Simulation summary

monoclinic Hf$_{6}$C$_{5}$N (C2/m); PBEsol; calculated band-gap energy 0.0 eV
Dy2PtAl4Si2 (I4/mmm), (114) surface; r²SCAN; work function 4.3 eV
(010)-oriented orthorhombic Zn$_{2}$Pd$_{3}$Mg$_{3}$ surface (Immm); r²SCAN; specific surface energy 1.2 J m-2
tetragonal NiCoTi$_{2}$ (P4/mmm); r²SCAN; volume 13 Å^3/atom